Q: What does HSE06 ΔSCF give for an O atom (bonded to 2 Ga at 1.84 to 1.85 Å and 1 In at 2.37 Å; 1.9 Å from the defect's centre; 3.8 Å into the amorphous InGaZnO4 from the interface) at a Ga vacancy with added H (charge 0; 2.8 Å into the amorphous InGaZnO4 from the interface) in a stack of amorphous SiO2 on amorphous InGaZnO4 (remark: atoms' shifts narrowly missed their lab check; one small model of the interface; includes a wider rearrangement of the stack)?
A: The XPS binding-energy shift of O 1s from the same atom's defect-free value is -0.91 eV.

Task: estimate the HSE06 ΔSCF on r2SCAN geometries result for an O atom (neighbours Zn at 1.91 Å (which has 4 O), In at 2.03 Å (4 O), In at 2.12 Å (5 O)) in amorphous In-Ga-Zn oxide (In:Ga:Zn = 3:1:2) (defect-free, quenched sample 3) (remark: not checked against measurements; a learned potential made the glass).
Answer: O 1s XPS binding energy shift vs. the mean over O atoms in the defect-free film -0.03 eV

Q: What does PBEsol ΔSCF on HSE06 geometries give for an O atom (bonded to 2 Hf at 2.04 to 2.05 Å and 1 La at 2.29 Å; bonded to the added La; 2.0 Å into the monoclinic HfO2 from the interface) at an O vacancy with 2 La in place of 2 Hf beside it (charge -1; spin moment 1 μB; 0.9 Å into the monoclinic HfO2 from the interface) in a stack of HfO₂ (monoclinic, (001) orientation) on SiO₂ (amorphous) (remark: atoms' shifts narrowly missed their lab check; one small model of the interface; the mean of any spin-split line; includes a wider rearrangement of the stack)?
A: The O 1s core-level shift relative to the mean binding energy inside the defect-free monoclinic HfO₂ is -0.74 eV.

Task: estimate the PBEsol ΔSCF on r2SCAN+rVV10 geometries result for an O atom (bonded to C, and to Mo of the surface) of intact adsorbed CoCp(CO)2 on Mo(110) with half a monolayer of O adsorbed at three-fold hollows in a (2×1) pattern (surface concentration Γ = 0.89 nm⁻²) (remark: not checked against measurements).
Answer: core-level O 1s binding-energy shift (relative to O bonded to C in gaseous CoCp(CO)2, after adding the adsorbate-free surface's work function) -2.50 eV

Task: estimate the LAK ΔSCF on r2SCAN geometries result for an O atom (of a hydroxyl; neighbours Ga at 1.93 Å (which has 4 O), Zn at 2.03 Å (5 O); H at 0.968 Å; 0.97 Å from the defect) at interstitial H (charge -1; as a hydroxyl; nearest metals Ga at 2.4 Å, Zn at 2.5 Å, In at 3.1 Å, Ga at 3.4 Å and Zn at 3.6 Å) in amorphous InGaZnO₄ with a low mass density of 5.53 g cm⁻³ (remark: a learned potential made the glass; metals trap two of the electrons, and in HSE06 such forms are almost never as stable as charge +1; includes a lasting rearrangement of the glass; without the cell's charged background, about 0.2 eV higher per unit of positive charge).
Answer: O 1s XPS binding energy shift vs. the mean over O atoms in the defect-free film 2.26 eV

Task: estimate the LAK ΔSCF on r2SCAN geometries result for an O atom (neighbours Ga at 1.85 Å (which has 4 O), Ga at 1.86 Å (5 O), In at 2.23 Å (6 O)) in amorphous InGaZnO_x (In/Ga/Zn molar ratio 1/2/1) (sample 1, generated by quenching, no defect introduced) (remark: not checked against measurements; a learned potential made the glass).
Answer: O 1s XPS binding energy shift vs. the mean over O atoms in the defect-free film -0.22 eV

Task: estimate the r2SCAN ΔSCF on HSE06 geometries result for an O atom (bonded to 2 Si at 1.62 to 1.65 Å with an angle of 150°; 3.5 Å from the defect's centre; 0.1 Å into the amorphous SiO2 from the interface) at a Si dangling bond (backed by three Si, a centre of the Pb family) (charge 0; spin moment 1 μB; 1.2 Å into the Si from the interface) in a stack of SiO2 on Si(110) (model 2) (remark: atoms' shifts narrowly missed their lab check; one small model of the interface; the mean of any spin-split line).
Answer: O 1s binding energy shift relative to the average inside the defect-free amorphous SiO₂ -1.00 eV

Task: estimate the r2SCAN ΔSCF result for an oxygen–hydrogen defect pair (O_As–Hᵢ) in gallium arsenide GaAs (charge +2, atom: O with 1 H at 0.98 Å and 2 Ga at 2.05 to 2.06 Å, part of the defect) (remark: such values missed their lab check; one k-point can split like atoms by about 0.3 eV).
Answer: O 1s BE shift referenced to the oxygen-on-arsenic defect with charge +1 1.66 eV, initial-state O 1s binding-energy shift with respect to the O_As defect with charge +1 0.73 eV and final-state relaxation contribution to the O 1s BE shift (reference: O on the As sublattice at charge +1) 0.93 eV